First-principles data

rocksalt InAs in Fm-3m, #225, neutral Au interstitial, 32-site supercell, μ_As at the As-rich limit; PET-MAD-S 1.6 (machine-learned potential); formation enthalpy: 0.13 eV
ordered ScSe0.25S0.75 in Pm-3m, #221, Ti substitutional on Sc (next to 6 S), sublattice concentration 1/16; mBEEF (remark: doubtful); ΔE_sub: 1.55 eV
Pb4SnSe4Te in R-3m, #166; DFT (PBEsol); lowest optical phonon frequency at Γ (imaginary shown as negative): 31.09 cm^-1
Ti3In in Pm-3m, #221, neutral missing Ti atom, supercell of 32 atoms; DFT (PBEsol); electronic DOS in a window of about ±0.4 eV centered on the Fermi energy: 1.315 states/eV per atom